{"compound": "monoclinic Ni2SnTe3", "space_group": "P21", "method": "r²SCAN", "net magnetic moment [μB/atom]": 0.0}
{"compound": "tetragonal ScCu4P2", "space_group": "P42/mnm", "method": "r²SCAN", "formation energy [eV/atom]": -0.5}
{"compound": "(100) orthorhombic Li4MgO3 surface", "space_group": "Pbcn", "method": "r²SCAN", "remark": "on (100), next to Li and O", "energy of H2's fragments side by side in r2SCAN [eV]": -0.01}
{"compound": "cubic NaFe7Co16Sn7P", "space_group": "F-43m", "method": "r²SCAN", "bulk modulus [GPa]": 174}